| crystal | space group | theory | result |
|---|---|---|---|
| CuWO3 | Cm, #8 | r2SCAN | formation energy -1.81 eV atom⁻¹ |
| Ni3TlBiS2 | R-3m, #166 | r2SCAN | ρ_calc 8.85 g/cm3; ΔE vs. competing phases 15 meV per atom; cohesive energy Ec 3.78 eV atom⁻¹; DOS at EF 0.50 per eV per atom |
| Fe4Mo3O14 | I-42m | r²SCAN+U | formation energy -1.78 eV atom⁻¹ |
| Sr3Y2Si3 | P2_1/c, #14 | r2SCAN | ρ_calc 3.55 g/cm3; ΔE vs. competing phases 33 meV per atom; cohesive energy Ec 4.05 eV atom⁻¹; DOS at EF 0.34 per eV per atom |